First-principles data

Task: estimate the HSE06 hybrid DFT result for triclinic AsNiO2 (P1).
Answer: calculated band gap 1.86 eV

Task: estimate the r2SCAN meta-GGA result for Tm4Ir7Ge6 (Im-3m) (remark: 4f levels left out).
Answer: calculated band gap 0.00 eV

Task: estimate the HSE06 hybrid DFT result for rhombohedral Ba9O24Sc2Si6 (R-3).
Answer: calculated band gap 6.20 eV

Task: estimate the HSE06 hybrid DFT result for triclinic BaF8Pu2 (P-1).
Answer: calculated band gap 3.56 eV

Task: estimate the HSE06 hybrid DFT result for monoclinic As2HKO6 (P2_1/c).
Answer: calculated band gap 5.12 eV

Task: estimate the HSE06 hybrid DFT result for LaNiIrO6 (P312).
Answer: calculated band gap 1.69 eV

Experiment gives MoBe12 (I4/mmm) a band gap of 0 eV (metallic, no gap).
Task: estimate the r2SCAN meta-GGA result for MoBe12 (I4/mmm).
Answer: calculated band gap 0.00 eV

Q: What does HSE06 hybrid DFT give for orthorhombic BaCuSe2TeY (Cmcm)?
A: The calculated band gap is 1.45 eV.

Task: estimate the HSE06 hybrid DFT result for monoclinic B3CsF2H2O5 (P2_1/c).
Answer: calculated band gap 7.98 eV

Task: estimate the r2SCAN meta-GGA result for hexagonal Hf3N4Y (P6_3/mmc).
Answer: calculated band gap 0.00 eV

Task: estimate the HSE06 hybrid DFT result for La2Ir3AuSi4 (P-4m2).
Answer: calculated band gap 0.00 eV

Task: estimate the HSE06 hybrid DFT result for monoclinic As2La6Se3Te (C2/m).
Answer: calculated band gap 0.00 eV

Task: estimate the HSE06 hybrid DFT result for monoclinic F8NiSr2 (C2/m).
Answer: calculated band gap 3.14 eV

Task: estimate the HSE06 hybrid DFT result for monoclinic Cu2ScSe3 (C2/m).
Answer: calculated band gap 0.00 eV

Task: estimate the HSE06 hybrid DFT result for K3Np2TiS6 (C2/m).
Answer: calculated band gap 1.13 eV

Task: estimate the HSE06 hybrid DFT result for purpurite (MnO4P).
Answer: calculated band gap 2.97 eV

Q: What does r²SCAN+rVV10 give for monoclinic Cs3Dy2NdTe6 (C2/m) (remark: 4f levels left out)?
A: The calculated band gap is 1.50 eV.

Task: estimate the HSE06 hybrid DFT result for triclinic C14H18N2OS (P-1).
Answer: calculated band gap 4.24 eV

Q: What does r2SCAN meta-GGA give for Pd8Au2B (Imm2)?
A: The calculated band gap is 0.00 eV.

Task: estimate the r2SCAN meta-GGA result for cubic CrZn6 (Fm-3m).
Answer: calculated band gap 0.00 eV

Task: estimate the HSE06 hybrid DFT result for tetragonal Be2CaN2 (I4/mcm).
Answer: calculated band gap 3.68 eV

Task: estimate the HSE06 hybrid DFT result for orthorhombic CuGa2O10Se3 (Pmna).
Answer: calculated band gap 3.41 eV

Task: estimate the r²SCAN+rVV10 result for trigonal BiCsKNa (P-3m1).
Answer: calculated band gap 0.44 eV

Q: What does r2SCAN meta-GGA give for monoclinic NiRu2 (C2/c)?
A: The calculated band gap is 0.00 eV.

Experiment gives Mg2GeSe4 (orthorhombic, Pnma) a band gap of 2.02 eV (single crystal).
Task: estimate the HSE06 hybrid DFT result for Mg2GeSe4 (I-42m).
Answer: calculated band gap 2.62 eV

Task: estimate the HSE06 hybrid DFT result for orthorhombic ClH3LiN (Cmc2_1).
Answer: calculated band gap 6.57 eV

Task: estimate the r²SCAN+U result for triclinic CrO3V (P1).
Answer: calculated band gap 1.15 eV

Q: What does HSE06 hybrid DFT give for trigonal AcBe2H8Li (P-3)?
A: The calculated band gap is 4.75 eV.

Task: estimate the r2SCAN meta-GGA result for Pd2CuAu6 (C2/m).
Answer: calculated band gap 0.00 eV

Q: What does HSE06 hybrid DFT give for monoclinic Cu2HfS2Se (C2/m)?
A: The calculated band gap is 1.52 eV.

Q: What does HSE06 hybrid DFT give for trigonal BaNpO6Ti (P-31c)?
A: The calculated band gap is 3.51 eV.

Q: What does r2SCAN meta-GGA give for orthorhombic GeIrMg (Pnma)?
A: The calculated band gap is 0.00 eV.